Simulation summary

[HSE06 ΔSCF on r²SCAN+rVV10 geometries] amorphous SiO2 bearing 4.1 OH groups per square nanometer, C atom (in C2H6Al; bonded to 3 H and Al; one of 2 alike) of reacted AlHMe2 (split into C2H6Al (on O) and H (on Si)), surface coverage 0.69 nm⁻² (remark: not checked against measurements; one small patch, and a learned potential made the glass; the surface is metastable, as it has a lower form; other products may be lower): core-level C 1s binding-energy shift (relative to C bonded to 3 H and Al in gaseous AlHMe2) = -0.83 eV